DFT results

| Crystal | Symmetry | Case | Theory | Remark | Result |
|---|---|---|---|---|---|
| orthorhombic N₂SiZn | Pna2₁, #33 | point defect Cr_Zn | r2SCAN with HSE06 band edges | further charges may be stable | 300 K emission peak width (FWHM) for capture of a VBM hole by the 0 charge state 0.54 eV |
| AgP₁₅ | P1̄, #2 | point defect C_P, site multiplicity 2, Wyckoff letter i, coordinates 0.12, 0.65, 0.64 | r2SCAN+rVV10 with HSE06 band edges | - | luminescence band width at 300 K for capture of an electron by the defect with charge 0 0.23 eV |
| TiO2-II | Pbcn | O vacancy | r2SCAN with HSE06 band edges | further charges may be stable | 300 K emission peak width (FWHM) for capture of a VBM hole by the +1 charge state 0.57 eV |
| As₄Ca₃Cu₂Zn₂ | P3̄m1, #164 | vanadium substituting for Zn | r2SCAN with HSE06 band edges | - | 300 K emission peak width (FWHM) for capture of a VBM hole by the -1 charge state 0.25 eV |
| nowackiite (As₄Cu₆S₁₂Zn₃) | - | point defect Zn_Cu, Wyck. 9b, frac. coords. 0.04 0.59 0 | r2SCAN with HSE06 band edges | further charges may be stable | 300 K emission peak width (FWHM) for capture of a VBM hole by the -1 charge state 0.29 eV |
| YCuOSe | P4/nmm | Se vacancy | r2SCAN with HSE06 band edges | - | 300 K emission peak width (FWHM) for capture of a VBM hole by the -1 charge state 0.38 eV |
| GaMg₂N₄P | Pmn2₁, #31 | point defect v_Ga | r2SCAN with HSE06 band edges | - | luminescence band width at 300 K for capture of an electron by the defect with charge -2 0.64 eV |
| AgPS₄Zn | Pna2₁, #33 | point defect F_S, crystallographic site 4a located at 0.17, 0.95, 0.85 | r2SCAN with HSE06 band edges | - | luminescence band width at 300 K for capture of an electron by the defect with charge 0 0.53 eV |
| beta-Li₃O₄Ta | - | point defect N_O, frac. coords [0.17, 0.38, 0.86], Wyckoff symbol 8f | r2SCAN with HSE06 band edges | - | luminescence band width at 300 K for capture of an electron by the defect with charge 0 0.77 eV |
| ordered Hf₀.₅Zr₀.₅O₂ | P2₁, #4 | point defect Sb_Zr | r2SCAN with HSE06 band edges | - | 300 K emission peak width (FWHM) for capture of a VBM hole by the -1 charge state 0.65 eV |
| CCl₂N₂Sr₂ | C2/m, #12 | point defect S_Cl | r2SCAN with HSE06 band edges | - | luminescence band width at 300 K for capture of an electron by the defect with charge 0 0.55 eV |
| O₈SeTe₃ | P1̄, #2 | point defect S_O, site multiplicity 2, Wyckoff letter i, coordinates 0.32, 0.36, 0.07 | r2SCAN+rVV10 with HSE06 band edges | further charges may be stable | 300 K emission peak width (FWHM) for capture of a VBM hole by the -2 charge state 0.54 eV |
| ClGaTe | Pnnm, #58 | point defect Ga_Te | r2SCAN+rVV10 with HSE06 band edges | further charges may be stable; From another starting structure this defect rearranged the whole cell, so a lower form exists, its energies are upper limits, and its levels may be wrong | 300 K emission peak width (FWHM) for capture of a VBM hole by the 0 charge state 0.52 eV |
| wolframite-type MgMoO₄ | - | point defect Oᵢ | r2SCAN with HSE06 band edges | - | luminescence band width at 300 K for capture of an electron by the defect with charge +1 0.75 eV |
| ordered In₀.₇₅Ga₀.₂₅P | P4̄3m, #215 | point defect v_P | r2SCAN with HSE06 band edges | further charges may be stable | 300 K emission peak width (FWHM) for capture of a VBM hole by the -1 charge state 0.39 eV |
| ScAsS3 | Pnma | Ni on Sc's site | r2SCAN+rVV10 with HSE06 band edges | - | luminescence band width at 300 K for capture of an electron by the defect with charge +1 0.40 eV |
| AlGaO₄Zn | Imma, #74 | point defect Li_Zn | r2SCAN with HSE06 band edges | further charges may be stable | luminescence band width at 300 K for capture of an electron by the defect with charge 0 0.69 eV |
| T2-Al₂C₂Mg | P3̄m1, #164 | point defect Sc_Mg | r2SCAN with HSE06 band edges | further charges may be stable | 300 K emission peak width (FWHM) for capture of a VBM hole by the 0 charge state 0.38 eV |
| AgLa₃Se₇Si | P6₃, #173 | point defect Se_Si | r2SCAN with HSE06 band edges | - | 300 K emission peak width (FWHM) for capture of a VBM hole by the -1 charge state 0.41 eV |
| Er₃K₄O₈Sc | R3̄m, #166 | point defect v_Sc | r2SCAN with HSE06 band edges | - | luminescence band width at 300 K for capture of an electron by the defect with charge -2 0.62 eV |
| Li₂O₂Pd | Immm, #71 | point defect v_O | r2SCAN with HSE06 band edges | further charges may be stable | 300 K emission peak width (FWHM) for capture of a VBM hole by the -1 charge state 0.52 eV |
| Ca₃In₂O₁₂Si₃ | Ia3̄d, #230 | point defect In_Ca | r2SCAN with HSE06 band edges | - | 300 K emission peak width (FWHM) for capture of a VBM hole by the 0 charge state 0.67 eV |
| cristobalite-type GeO₂ | P4₁2₁2, #92 | point defect As_Ge | r2SCAN with HSE06 band edges | - | 300 K emission peak width (FWHM) for capture of a VBM hole by the -1 charge state 0.77 eV |
| B₁₂MgSi₂ | Pnma, #62 | point defect Al_Si, on the 4c site with fractional coordinates (0.08, 0.25, 0.87) | r2SCAN with HSE06 band edges | - | luminescence band width at 300 K for capture of an electron by the defect with charge 0 0.37 eV |
| Cu₄P₈Si | I4₁/a, #88 | point defect S_P, frac. coords [0.09, 0.14, 0.37], Wyckoff symbol 16f | r2SCAN with HSE06 band edges | - | 300 K emission peak width (FWHM) for capture of a VBM hole by the 0 charge state 0.37 eV |
| 3R-AgO₂Rh | - | point defect C_O | r2SCAN with HSE06 band edges | further charges may be stable | 300 K emission peak width (FWHM) for capture of a VBM hole by the -1 charge state 0.24 eV |
| Ca₄NiO₆ | R3̄c, #167 | point defect Nd_Ca, Wyck. 18e, frac. coords [0.37, 0, 0.25] | r2SCAN with HSE06 band edges | further charges may be stable | 300 K emission peak width (FWHM) for capture of a VBM hole by the 0 charge state 0.53 eV |
| S₂Sb | C2/m, #12 | point defect v_S, site multiplicity 4, Wyckoff letter i, coordinates 0.49, 0, 0.68 | r2SCAN+rVV10 with HSE06 band edges | further charges may be stable | luminescence band width at 300 K for capture of an electron by the defect with charge +1 0.22 eV |
| orthorhombic HfO₃Sr | Pnma, #62 | point defect Li_Sr | r2SCAN with HSE06 band edges | - | luminescence band width at 300 K for capture of an electron by the defect with charge 0 0.65 eV |
| GeMg₆O₈ | Fm3̄m, #225 | point defect Mg_Ge | r2SCAN with HSE06 band edges | further charges may be stable | luminescence band width at 300 K for capture of an electron by the defect with charge -1 0.72 eV |
| Cu₂MgSiTe₄ | I4̄2m, #121 | point defect P_Si | r2SCAN+rVV10 with HSE06 band edges | - | luminescence band width at 300 K for capture of an electron by the defect with charge +1 0.20 eV |
| theta-Al₂O₃ | - | point defect N_O, site multiplicity 4, Wyckoff letter i, coordinates 0.5, 0, 0.76 | HSE | - | 300 K emission peak width (FWHM) for capture of a VBM hole by the -1 charge state 0.81 eV |